Computed values

At the DFT-HSE06 level, an interstitial tantalum atom in c-Si (charge 0, spin 1/2, about C3v symmetry, nucleus: Si with 4 Si at 2.36 Å, 5.93 Å from the atom with the most spin, mean of 3 alike) (remark: sensitive to the k-mesh) shows a net spin on the atom (in its Voronoi cell) of 0.006 electrons, a net s spin on the atom (in its PAW sphere) of 0.001 electrons and a net p spin on the atom (in its PAW sphere) of 0.002 electrons.